Simulation summary

Task: estimate the DFT-r2SCAN result for (0001) cleavage of SiC (carborundum) in #186 (w-structure, fracture between planes separated by 1.90 Å, exposing Si on one side and C on the opposite side) (remark: not checked against measurements; may depend on the slab's thickness).
Answer: relaxed W_sep (1×1 cell, total for the two surfaces) 7.08 J m⁻², rigid W_sep (both faces together, unrelaxed) 7.58 J m⁻² and unrelaxed work of separation per bond broken 3.87 eV

Q: What does harmonic transition-state theory on rev-vdW-DF2 give for the reaction Ru(C6H6)(chd)* → Ru(cyclo[CH2CHCHCHCHCH])(C6H6)* + H* on Al-terminated RuAl(100) precovered with 22.3 Ru per nm² (1.61 nm² cell, chd: 1,3-cyclohexadiene) (remark: this method missed its lab check on clean surfaces' barriers; the barrier may be far too high, as the path may not begin at the reactant's lowest pose; the saddle has no imaginary mode on a rigid slab; the program warned about an electronic state; the search may have missed a lower arrangement of the layer; DFT didn't follow the whole path; may be too fast, as any rise to the separated fragments isn't counted)?
A: The log10 of the reaction probability per gas-surface collision at 300 °C is 0.0.

Q: What does optB86b-vdW on r2SCAN geometries give for silver impurity atoms dissolved in Al (aluminium) in #225 (remark: the same calculation in r2SCAN missed its lab check on differences between solutes)?
A: The activation energy for vacancy-mediated diffusion at equilibrium, referenced to the most stable site is 1.04 eV.

Q: What does HISS give for an O vacancy plus H close to the interface between monoclinic-phase HfO2(001) and amorphous SiO2 (within monoclinic HfO2, 5.9 Å away from interface no. 1) (remark: one site in one model; shallow levels aren't counted; the passivant doesn't stay bonded at the defect; includes a wider rearrangement of the stack; its depth differs with its charge)?
A: The lowest-formation-energy charge state at the VBM of monoclinic HfO2 is 3 e and the stable charge with the Fermi level at the CBM of monoclinic HfO2 is -1 e.

Q: What does r2SCAN+rVV10 give for a surface Ru atom (bonded to 9 Ru, and to F of the adsorbate; 1.2 Å below the adsorbate-free surface's top heavy atom; one of 4 alike) beside the adsorbed product of the step WF6 → WF5* + F* on Ru(0001) with one hcp-bound O atom per four top-layer Ru atoms (2×2 periodicity) (0.99 nm⁻² coverage) (remark: the product may have lower forms)?
A: The lower end of the Ru–Ru bond-length range is 2.56 Å, the length of the longest ruthenium–ruthenium bond is 2.77 Å and the ruthenium–fluorine bond distance to the adsorbate is 2.13 Å.

Task: estimate the HISS result for a vanadium-for-Al substitution in α-aluminium oxide (μ_tot(q = +1) = 1 μB, μ_tot(q = 0) = 2 μB) (remark: such values missed their lab check).
Answer: emission linewidth at 0 K for electron capture by the +1 charge state 0.84 eV and emission FWHM at 0 K for hole capture in charge state 0 0.75 eV

Task: estimate the DD-PBE0 on HSE06 geometries result for the Au_Ge defect in diamond-cubic germanium (at the measured lattice, charge -2, spin 1/2, about Cs symmetry, nucleus: Ge with 4 Ge at 2.43 to 2.46 Å, 6.12 Å from the atom with the most spin) (remark: sensitive to the k-mesh; the isotropic part lacks core polarization).
Answer: a_iso(⁷³Ge) -7.21 MHz and anisotropic ⁷³Ge hyperfine coupling constant b (A∥ = a + 2b) -0.90 MHz

Q: What does DFT-HSE06 give for the (Al_Ga–Zn_Ga) defect complex in β-gallia in #12 (charge +1, spin 1, on the Ga site with 4 O at a mean 1.84 Å and the Ga site with 6 O at a mean 2.00 Å, about C1 symmetry, nucleus: O with 2 Ga at 1.91 to 2.02 Å and 1 Zn at 2.00 Å, 3.13 Å from the atom with the most spin)?
A: The principal component of A(¹⁷O) with the smallest absolute value is 18.4 MHz, the ¹⁷O principal hyperfine coupling constant (middle by magnitude) is 18.7 MHz, the oxygen-17 hyperfine interaction tensor eigenvalue farthest from zero is -145 MHz and the core correction A_1c to the ¹⁷O Fermi-contact hyperfine coupling is 47.0 MHz.